Formula & Symmetry & System & Theory & Remark & Result \\
\hline
VNbO4 & I-4m2, no. 119 & - & PBEsol & - & D(E) averaged from about 0.2 eV below to about 0.2 eV above EF 0.571 states/eV per atom \\
Ti2V & P-6m2 & - & revPBE & - & D(E) averaged from about 0.2 eV below to about 0.2 eV above EF 1.403 states/eV per atom; mean carrier speed at the Fermi energy 2.142 10⁵ m/s \\
LaPt2GeSn & Pmm2, no. 25 & +3% uniaxial strain parallel to [001] & PBEsol & - & D(E) averaged from about 0.2 eV below to about 0.2 eV above EF 0.598 states/eV per atom \\
Bi2SbGaTe6 & Cm & +1.5% biaxial strain in the (100) plane & rev-vdW-DF2 & doubtful & D(E) averaged from about 0.2 eV below to about 0.2 eV above EF 0.146 states/eV per atom \\